Simulation summary

| Crystal | Symmetry | System | Method | Remark | Result | measured |
|---|---|---|---|---|---|---|
| PdGeS2Se | C2/m, no. 12 | O replacing S (O(S)) (2-fold site), site fraction 1/12 | rVV10 | - | energy of substitution -1.3 eV | - |
| Ag7Cu | P4/mmm | - | r2SCAN meta-GGA | - | formation energy from the elements 0.0 eV/atom | - |
| Sc3Se | - | (001)-oriented film, roughly 8 angstroms thick | AM05 | - | average DOS within approximately ±0.2 eV of the Fermi level 1.269 states/eV per atom | - |
| Ga4ZnCu3Ca2 | P-4m2, no. 115 | - | HSE06 hybrid DFT | - | average DOS within approximately ±0.4 eV of the Fermi level 0.360 states/eV per atom | - |
| copper germanium sulfide (Cu2GeS3) | Cmc2_1, no. 36 | - | DFT (PBEsol) | - | elastic-constant Debye temperature T_D 359.6 K | Cu2GeS3 (Cc): Debye temperature 254 K (300 K) |
| indium phosphide (InP) | P4_2/mnm, no. 136 | (100) surface plane, 14.3 Å thick layer | r2SCAN meta-GGA | - | CBM depth below vacuum 4.1 eV | InP (F-43m): electron affinity 4.3 eV ((100) face, cleaned and annealed surface, UV photoemission) |
| AlGa3N3P | Pm, no. 6 | O replacing N (O(N)) (site 1 of 3), site fraction 1/12 | HSE06 hybrid DFT | doubtful: it includes the strain energy of another functional's geometry | energy of substitution -0.8 eV | - |
| YHfZn2 | P4/mmm | Hg substituting for Zn, 1 in 16 | MACE-MPA-0 (machine-learned potential) | - | energy of substitution 0.2 eV | - |
| Rb2CuAgHfTe4 | C222 | - | r2SCAN meta-GGA | - | m_e* 0.57 m_0 | - |
| rubidium hexaiodopalladate (Rb2PdI6) | Fm-3m, no. 225 | (111) surface plane, 6.4 Å thick layer | HSEsol | - | calculated band gap 1.1 eV | - |
| V2CS | R-3m, no. 166 | (11-20) surface plane, 4.6 Å thick layer | HSE06 hybrid DFT | - | work function 4.2 eV | - |
| Cu2RhMg | P4/mmm, no. 123 | neutral interstitial N atom (N(i)), calculated in a cell of 32 atoms | r2SCAN meta-GGA | - | maximum atomic displacement in the host lattice 0.111 Å | - |